Calculated properties

Crystal & Symmetry & Theory & Remark & Alloy formation enthalpy from the Fm$\bar{3}$m parent compounds BaTiF$_{6}$ and CaTiF$_{6}$ [meV/atom] \\
\hline
orthorhombic barium calcium titanium fluoride (Ba$_{2}$CaTi$_{3}$F$_{18}$) & Immm, #71 & HSE06 hybrid DFT & doubtful: it includes the strain energy of another functional's geometry & 12.85 \\